compound  space group  case  method  remark  result
LuSbO4  I41/amd, #141  lattice parameters set to LuVO4 values  r²SCAN  -  elastic constant C44 51.27 GPa; Poisson's ratio ν_H in the Hill approximation 0.397; longitudinal acoustic velocity (polycrystalline average) 6.111 km s⁻¹; polycrystalline shear wave velocity 2.529 km s⁻¹; θ_D from the mean sound velocity 363.9 K
ordered CoGa0.75Al0.25  R-3m, #166  -  MACE-MPA-0 (machine-learned potential)  -  elastic constant C44 75.47 GPa; Poisson's ratio ν_H in the Hill approximation 0.295; longitudinal acoustic velocity (polycrystalline average) 5.995 km s⁻¹; polycrystalline shear wave velocity 3.234 km s⁻¹; θ_D from the mean sound velocity 471.3 K
ZnIn4P4Te  R3m  -  SevenNet-0 (machine-learned potential)  -  elastic constant C44 21.10 GPa; Poisson's ratio ν_H in the Hill approximation 0.297; longitudinal acoustic velocity (polycrystalline average) 4.255 km s⁻¹; polycrystalline shear wave velocity 2.284 km s⁻¹; θ_D from the mean sound velocity 253.0 K
Sc2Ag  I4/mmm  -  MACE-MPA-0 (machine-learned potential)  -  elastic constant C44 45.61 GPa; Poisson's ratio ν_H in the Hill approximation 0.290; longitudinal acoustic velocity (polycrystalline average) 4.283 km s⁻¹; polycrystalline shear wave velocity 2.330 km s⁻¹; θ_D from the mean sound velocity 274.8 K
Fe2PtNi9  P4/mmm, #123  -  EAM (force field)  -  elastic constant C44 116.5 GPa; Poisson's ratio ν_H in the Hill approximation 0.323; longitudinal acoustic velocity (polycrystalline average) 5.111 km s⁻¹; polycrystalline shear wave velocity 2.614 km s⁻¹; θ_D from the mean sound velocity 390.2 K
KHI2  R-3m, #166  -  BEEF-vdW  -  elastic constant C44 -0.19 GPa
Mn5Fe4Rh  P4/mmm, #123  -  PET-OMat-S (machine-learned potential)  -  elastic constant C44 117.1 GPa; Poisson's ratio ν_H in the Hill approximation 0.340; longitudinal acoustic velocity (polycrystalline average) 5.957 km s⁻¹; polycrystalline shear wave velocity 2.931 km s⁻¹; θ_D from the mean sound velocity 432.4 K
Pb2CdSeTe2  I4/mmm, #139  -  PET-OMat-S (machine-learned potential)  -  elastic constant C44 13.24 GPa; Poisson's ratio ν_H in the Hill approximation 0.263; longitudinal acoustic velocity (polycrystalline average) 2.852 km s⁻¹; polycrystalline shear wave velocity 1.617 km s⁻¹; θ_D from the mean sound velocity 167.9 K
MgZrZn  P4/nmm  on the lattice of MgZrAg  PET-OMat-S (machine-learned potential)  -  elastic constant C44 44.79 GPa; Poisson's ratio ν_H in the Hill approximation 0.277; longitudinal acoustic velocity (polycrystalline average) 4.162 km s⁻¹; polycrystalline shear wave velocity 2.311 km s⁻¹; θ_D from the mean sound velocity 278.8 K
Nb2RuMo  P4/mmm, #123  -  PET-OMat-S (machine-learned potential)  -  elastic constant C44 67.01 GPa; Poisson's ratio ν_H in the Hill approximation 0.331; longitudinal acoustic velocity (polycrystalline average) 5.869 km s⁻¹; polycrystalline shear wave velocity 2.950 km s⁻¹; θ_D from the mean sound velocity 386.7 K
ordered LiIn0.5Ga0.5Te2  I-42m, #121  -  PET-OMat-S (machine-learned potential)  -  elastic constant C44 13.24 GPa; Poisson's ratio ν_H in the Hill approximation 0.300; longitudinal acoustic velocity (polycrystalline average) 3.028 km s⁻¹; polycrystalline shear wave velocity 1.619 km s⁻¹; θ_D from the mean sound velocity 169.3 K
Cd6SSeTe4  P-3m1, #164  -  MACE-MPA-0 (machine-learned potential)  -  elastic constant C44 19.50 GPa; Poisson's ratio ν_H in the Hill approximation 0.331; longitudinal acoustic velocity (polycrystalline average) 3.195 km s⁻¹; polycrystalline shear wave velocity 1.607 km s⁻¹; θ_D from the mean sound velocity 179.5 K
LaCeCu2Sn2  P-6m2, #187  -  MACE-MPA-0 (machine-learned potential)  -  elastic constant C44 44.08 GPa; Poisson's ratio ν_H in the Hill approximation 0.248; longitudinal acoustic velocity (polycrystalline average) 3.796 km s⁻¹; polycrystalline shear wave velocity 2.198 km s⁻¹; θ_D from the mean sound velocity 250.5 K
Mg2Hg3Zn2S7  R3m  -  SevenNet-0 (machine-learned potential)  -  elastic constant C44 14.94 GPa; Poisson's ratio ν_H in the Hill approximation 0.353; longitudinal acoustic velocity (polycrystalline average) 3.914 km s⁻¹; polycrystalline shear wave velocity 1.864 km s⁻¹; θ_D from the mean sound velocity 216.7 K
La2RhPt3Ge4  P-4m2  -  PET-OMAD-S (machine-learned potential)  -  elastic constant C44 53.40 GPa; Poisson's ratio ν_H in the Hill approximation 0.383; longitudinal acoustic velocity (polycrystalline average) 4.014 km s⁻¹; polycrystalline shear wave velocity 1.748 km s⁻¹; θ_D from the mean sound velocity 221.1 K
Hf6AlGaN  P3m1, #156  lattice parameters set to Hf6InGaN values  PET-OMat-S (machine-learned potential)  -  elastic constant C44 52.38 GPa; Poisson's ratio ν_H in the Hill approximation 0.281; longitudinal acoustic velocity (polycrystalline average) 4.049 km s⁻¹; polycrystalline shear wave velocity 2.235 km s⁻¹; θ_D from the mean sound velocity 278.1 K
AuAlSiSe4  I-4, #82  -  SevenNet-0 (machine-learned potential)  -  elastic constant C44 21.89 GPa; Poisson's ratio ν_H in the Hill approximation 0.302; longitudinal acoustic velocity (polycrystalline average) 3.189 km s⁻¹; polycrystalline shear wave velocity 1.697 km s⁻¹; θ_D from the mean sound velocity 193.2 K
Ir3Au  I4/mmm, #139  -  MACE-MPA-0 (machine-learned potential)  -  elastic constant C44 147.3 GPa; Poisson's ratio ν_H in the Hill approximation 0.323; longitudinal acoustic velocity (polycrystalline average) 4.639 km s⁻¹; polycrystalline shear wave velocity 2.371 km s⁻¹; θ_D from the mean sound velocity 321.2 K
Nb6CoRh  P-4m2, #115  -  MACE-MPA-0 (machine-learned potential)  -  elastic constant C44 58.69 GPa; Poisson's ratio ν_H in the Hill approximation 0.330; longitudinal acoustic velocity (polycrystalline average) 5.771 km s⁻¹; polycrystalline shear wave velocity 2.904 km s⁻¹; θ_D from the mean sound velocity 378.8 K
LaAg4Al3  R-3m, #166  -  PET-OMat-S (machine-learned potential)  -  elastic constant C44 19.26 GPa; Poisson's ratio ν_H in the Hill approximation 0.361; longitudinal acoustic velocity (polycrystalline average) 3.997 km s⁻¹; polycrystalline shear wave velocity 1.866 km s⁻¹; θ_D from the mean sound velocity 230.2 K
Mn5Ga2Al  I4/mmm, #139  -  MACE-MPA-0 (machine-learned potential)  not the ground state  elastic constant C44 107.6 GPa; Poisson's ratio ν_H in the Hill approximation 0.296; longitudinal acoustic velocity (polycrystalline average) 5.400 km s⁻¹; polycrystalline shear wave velocity 2.906 km s⁻¹; θ_D from the mean sound velocity 409.0 K
GaGeP  P3m1, #156  -  PET-OMat-S (machine-learned potential)  -  elastic constant C44 42.39 GPa; Poisson's ratio ν_H in the Hill approximation 0.216; estimated Vickers hardness (empirical correlation) 7.061 GPa; longitudinal acoustic velocity (polycrystalline average) 5.428 km s⁻¹; polycrystalline shear wave velocity 3.267 km s⁻¹; θ_D from the mean sound velocity 384.5 K
Ni2Mo  P63/mmc, #194  -  SevenNet-0 (machine-learned potential)  -  elastic constant C44 49.41 GPa; Poisson's ratio ν_H in the Hill approximation 0.370; longitudinal acoustic velocity (polycrystalline average) 5.841 km s⁻¹; polycrystalline shear wave velocity 2.654 km s⁻¹; θ_D from the mean sound velocity 387.7 K
Ca3Ag2Ga  P4/mmm, #123  -  PET-OMat-S (machine-learned potential)  -  elastic constant C44 23.99 GPa; Poisson's ratio ν_H in the Hill approximation 0.271
Mn4ZrFe5  P4/mmm  at 6 GPa  PET-OMat-S (machine-learned potential)  -  elastic constant C44 86.46 GPa; Poisson's ratio ν_H in the Hill approximation 0.351; longitudinal acoustic velocity (polycrystalline average) 5.987 km s⁻¹; polycrystalline shear wave velocity 2.868 km s⁻¹; θ_D from the mean sound velocity 423.4 K
NbCo3Ge2  P4/mmm, #123  -  SevenNet-0 (machine-learned potential)  -  elastic constant C44 2.11 GPa; Poisson's ratio ν_H in the Hill approximation 0.477
Os2Rh5Cu  I4/mmm, #139  -  PET-OMat-S (machine-learned potential)  -  elastic constant C44 150.0 GPa; maximum zone-centre phonon frequency ω_max of the modelled cell 226.0 cm-1; Poisson's ratio ν_H in the Hill approximation 0.282; longitudinal acoustic velocity (polycrystalline average) 5.453 km s⁻¹; polycrystalline shear wave velocity 3.006 km s⁻¹; θ_D from the mean sound velocity 414.8 K
Ru7Rh2Ni  P3m1  -  MACE-MPA-0 (machine-learned potential)  -  elastic constant C44 139.7 GPa; Poisson's ratio ν_H in the Hill approximation 0.266; longitudinal acoustic velocity (polycrystalline average) 6.751 km s⁻¹; polycrystalline shear wave velocity 3.811 km s⁻¹; θ_D from the mean sound velocity 527.9 K
ScTaPt4Ga2  P-6m2, #187  -  MACE-MPA-0 (machine-learned potential)  -  elastic constant C44 35.69 GPa; Poisson's ratio ν_H in the Hill approximation 0.377; longitudinal acoustic velocity (polycrystalline average) 4.173 km s⁻¹; polycrystalline shear wave velocity 1.857 km s⁻¹; θ_D from the mean sound velocity 242.6 K
NaCdCl3  R-3, #148  -  MACE-MPA-0 (machine-learned potential)  -  elastic constant C44 8.57 GPa; Poisson's ratio ν_H in the Hill approximation 0.333; longitudinal acoustic velocity (polycrystalline average) 3.423 km s⁻¹; polycrystalline shear wave velocity 1.715 km s⁻¹; θ_D from the mean sound velocity 193.6 K
Cd2Mg5S7  R3m  -  MACE-MPA-0 (machine-learned potential)  -  elastic constant C44 15.44 GPa; Poisson's ratio ν_H in the Hill approximation 0.354; longitudinal acoustic velocity (polycrystalline average) 5.288 km s⁻¹; polycrystalline shear wave velocity 2.517 km s⁻¹; θ_D from the mean sound velocity 291.9 K
Na2NbVS4  P-6m2, #187  -  SevenNet-l3i5 (machine-learned potential)  -  elastic constant C44 23.19 GPa; Poisson's ratio ν_H in the Hill approximation 0.269; longitudinal acoustic velocity (polycrystalline average) 5.248 km s⁻¹; polycrystalline shear wave velocity 2.950 km s⁻¹; θ_D from the mean sound velocity 376.6 K